RPBE run on a single Mn adatom at an A step (with a square microfacet) of Pd(111) (remark: the slab's magnetism may be an artefact) finished: energy at the step's foot relative to the terrace = -0.760 eV
GGA-PBEsol run on single Co adatom at a type-A step edge (square microfacet) of Ru(0001) finished: energy at the step's foot relative to the terrace = -0.987 eV
r2SCAN+rVV10 run on single Mo adatom at a type-A step edge (square microfacet) of Re(0001) finished: energy at the step's foot relative to the terrace = -1.041 eV